First-principles data

We ran r2SCAN+rVV10 on TiN(100), starting from the clean surface, with 2.8 N per nm² each exchanged for 3 F (0.71 nm² slab cell) (remark: a rebuilt layer, which a real surface needn't reach) and found that its work function Φ is 3.73 eV and its shift in work function (ΔΦ) caused by the surface modification is 0.93 eV.

When the product complex of the gas-phase ligand exchange SiH3N(CH3)2 + Al(C2H5)3 → SiH2(CH2CH3)(N(CH3)2) + AlH(C2H5)2 (singlet) is calculated with ωB97X-D3(BJ), the ΔS with respect to the free reactants at 298 K and 1 bar is -208.1 J/(mol K), the N–Al bond length (additional bond between the reactants) is 2.06 Å, the N–Al Mayer BO (additional inter-reactant bond) is 0.47 and the Hirshfeld charge of the first reactant fragment is 0.13 e.

When an O atom (bonded to 3 In and 1 Zn; 2.53 Å from the defect) at an O vacancy (charge +2; the missing O was bonded to 3 In and 1 Zn; nearest metals Zn at 2.1 Å, In at 2.4 Å, In at 2.7 Å, In at 2.8 Å and Ga at 3.2 Å) in a-In–Ga–Zn–O with cation ratio In:Ga:Zn = 4:1:1 is calculated with r2SCAN (remark: not checked against measurements; a learned potential made the glass; includes a lasting rearrangement of the glass; without the cell's charged background, about 0.2 eV higher per unit of positive charge; with the core hole its sign may differ), the initial-state O 1s binding energy relative to the average for oxygen in the defect-free film is 0.35 eV and the defect-induced initial-state shift in the O 1s binding energy of the same atom is 0.47 eV.

We ran HSE06 on an interstitial indium atom in beta-Si3N4 (minimum-energy geometry along the jump path) (remark: not checked against measurements) and found that its P_min (q = +1, EF at VBM), lowest principal value of the elastic dipole tensor Pij (P > 0 for expansion) is -0.5 eV, its middle eigenvalue of the elastic dipole tensor, charge state +1, EF at the valence band maximum (positive for lattice expansion) is 17.3 eV and its highest elastic dipole principal value for the defect with charge +1, Fermi level at the top of the valence band (expansion positive) is 17.3 eV.

When the elementary step SiCl2OCH(CH2N(CH3)2)(CH3)* → SiClOCH(CH2N(CH3)2)(CH3)* + Cl* on NiSi(111) with mixed Ni/Si termination is calculated with RPBE//rev-vdW-DF2 (remark: not checked against measurements), the ΔrE for separately adsorbed species is -0.68 eV.

We ran r2SCAN+rVV10//rev-vdW-DF2 on the decomposition of adsorbed cyclic CH(SiCl2)CHCHCHCH to adsorbed cyclopentadienyl and adsorbed SiCl2 on the silicon-terminated (011) surface of PtSi (axes ordered b < a < c) (remark: not checked against measurements) and found that its ΔrE for separately adsorbed species is 0.72 eV.

When HfCl4 adsorbed on a full inhibitor layer of trimethylamine (bound by NMe3 → C3H8N* + ½ H2; 3.4 per nm²) on W (110), bare (A = 1.48 nm², P = 10 Pa) is calculated with transition-state theory on optB88-vdW//r2SCAN+rVV10 (remark: not checked against measurements; it binds more strongly between the inhibitors; rates may be too high at low temperature; with estimated vibrations), the log10 of the equilibrium fractional coverage by the intact molecule at 250 °C, ignoring reactions is -8.1.

We ran LAK on r2SCAN geometries on an O atom (bonded to 1 In and 2 Ga at 1.86 to 2.11 Å) in amorphous InGaZnO4 cooled from the melt at 3 K/ps (pristine, quenched model 7) (remark: such values missed their lab check; a learned potential made the glass) and found that its ¹⁷O NMR quadrupolar coupling parameter C_Q is 5.38 MHz.